At the PBE+D3 level, the (11-20) surface plane of InAlO3 (space group R3m) (9.7 Å film) shows a conduction band minimum below the vacuum level of 4.27 eV.
According to DFT (PBEsol), Ag2Mg4Ga2Se3S5 (space group P1) has a calculated band gap of 1.80 eV.
According to DFT (PBEsol), the (110) surface of RuNiSi2 (space group P4/mmm) (8.2 Å film) has an average nearest-neighbor distance ⟨dNN⟩ of 2.411 Å, a slab thickness between the outermost nuclei of 6.279 Å and a shortest nearest-neighbor distance of 2.353 Å.
At the DFT (PBEsol) level, Li2PbGeS4 (space group I-42m) shows an average volume per atom of 20.2 Å^3/atom.
According to DFT (PBEsol), Ga3AlN2P2 (space group Cm) has a compression modulus of 120 GPa.
At the DFT (PBE) level, a (11-20)-oriented film of CaAlSi (about 10 Å thick (on the ordered crystal's own axes), with Sr for the outermost Ca) shows an average nearest-neighbor distance ⟨dNN⟩ of 2.695 Å, a height difference Δz between the highest and lowest atoms of 9.130 Å and a minimum distance d_min from a substitution site to any atom in the rest of the slab of 3.164 Å.
In experiments on bulk ZnSe0.5Te0.5 (alloy, F-43m), the band gap is 2.3 eV. At the HSE06 hybrid DFT level, the (11-20) surface plane of ordered ZnSe0.5Te0.5 (space group R3m) (4.1 Å film) shows a calculated direct band gap of 3.343 eV.
At the rev-vdW-DF2 level, a neutral N vacancy in TiNbCN (space group P4/mmm) (32-atom cell, from the pure elements) (remark: doubtful: it includes the strain energy of another functional's geometry) shows an energy of formation of 2.69 eV.
According to PET-OMat-S (machine-learned potential), the (001) surface plane of monoclinic HfO2 (5.2 Å film) has a surface energy of 1.17 J/m^2.
According to DFT (PBE), S_N (site 1 of 3) in Zr6CN3 (space group R3) (1 in 9) has a substitution energy E_sub of 0.87 eV.
According to MACE-MPA-0 (machine-learned potential), Fe3Ni2 (space group R-3m) has a formation energy from the elements of 0.03 eV/atom.
According to PBEsol+D3(BJ), ordered Ba1.5Sr0.5S3 (space group Imm2) has a calculated band gap of 0.99 eV.